DFT results

According to HSE, the (100) surface of CaMgGa3 in I-4m2 (8.5 Å film) has a calculated band gap of 0.0 eV.
According to SG4, tin on the magnesium site (next to 2 Ga, 8 Mg and 2 Zn) in GaMg6Zn in Fmmm, orthorhombic (1 out of 24) (remark: doubtful: it includes the strain energy of another functional's geometry) has a substitution energy of -0.3 eV.
At the GGA-PBEsol level, phosphorus on the antimony site in a sheet of BiSbSeTe2 (1 out of 7) (remark: doubtful) shows an electron affinity of 4.5 eV.
According to DFT-LDA, a (11-20)-oriented AsBaTl surface in P3m1, trigonal (film 4.6 angstroms in thickness) (remark: doubtful: it includes the strain energy of another functional's geometry) has a surface energy of 0.6 J/m².